Computed values

Ba2In2Sn3 in C2/m was studied in DFT (r2SCAN), where its reflectance (450 nm) equals 59 %, its reflectance (550 nm) equals 57 %, its reflectance (633 nm) equals 59 % and its reflectance (650 nm) equals 59 %.